Task: estimate the r2SCAN+rVV10 result for rhombohedral SnS2 [R-3m].
Answer: mean atomic volume 23 Å³/atom

Q: What does DFT (r2SCAN) give for orthorhombic Mg2Zn7InSbTeO16 [C2221]?
A: The crystallographic density D_x is 5.89 g/cm³, the energy above the lowest-energy combination of other phases is 11 meV per atom and the E_coh is 4.16 eV atom⁻¹.

Q: What does HSEsol give for tetragonal MgCd4Se5 [I-4]?
A: The mean atomic volume is 28 Å³/atom.

Q: What does DFT (r2SCAN) give for rhombohedral ZnInGaO4 [R3m]?
A: The hole self-trapping energy is 0.23 eV and the energy of the self-trapped hole level above the valence band maximum is 0.96 eV.

Q: What does DFT (r2SCAN) give for orthorhombic ScHfCo2Si2 [Pmn21]?
A: The K_0 is 156 GPa.

Task: estimate the r2SCAN+rVV10 result for the (110) surface of Cu2PtGa [P4/mmm].
Answer: surface energy per unit area 1.8 J m⁻²

Q: What does DFT (r2SCAN) give for the (100) surface of CaSc7V7O28(SO4) [I222]?
A: The surface energy per unit area is 0.8 J m⁻².

Q: What does DFT (r2SCAN) give for a neutral vacancy on the oxygen sublattice (VO) in rhombohedral Tl4Ru4O13 [R-3m]?
A: The M_tot(with vacancy) − M_tot(pristine) is 2.28 Bohr magnetons.